Simulation summary

ordered Hf0.5Zr0.5O2 [P-4m2, #115] | PBE | formation energy -3.47 eV/atom
ordered Sn0.25Ge0.75S0.25Se0.75 [Pm, #6] | revTPSS (remark: doubtful: it includes the strain energy of another functional's geometry) | formation energy -0.34 eV/atom
CuGaSSe [P-6m2, #187] | PBE+D3(BJ) | formation energy -0.29 eV/atom
PtPdS4 [P21/c, #14] | rev-vdW-DF2 | formation energy -0.39 eV/atom